formula	space group	case	functional	remark	result
ordered Hf0.5Ti0.5O2	#119	(100)-oriented surface, 3.9 Å thick layer	DFT (PBEsol)	-	ionization energy 7.22 eV
tantalum niobium tungsten oxide Ta2NbWO8	#44	-	DFT (PBEsol)	-	volume per atom 11.5 Å³/atom
intermetallic IrPtRh4Co6	#1	-	r2SCAN meta-GGA	-	volume per atom 12.8 Å³/atom
WSTe	-	two-dimensional structure	r2SCAN meta-GGA	doubtful	ionization energy 4.40 eV